DFT results

With PBEsol, we obtain for a nanosheet of MoTaTeSe₃ an enthalpy of mixing from the two-dimensional end members TaMoTe₄ and TaMoSe₄ of the same structure type of -4.246 meV/atom. With r²SCAN, we obtain for a nanosheet of MoTaTe₃Se an enthalpy of mixing from the two-dimensional end members TaMoTe₄ and TaMoSe₄ of the same structure type of 19.20 meV/atom.